Compound  Symmetry  Theory  Remark  Density of states within about 0.4 eV of the Fermi level [states/eV per atom]
Ce2Ni2Al3Si5  Cm  HSEsol+SOC  doubtful: the average over energy may be far from the value at the Fermi level itself, and can even change the other way  0.489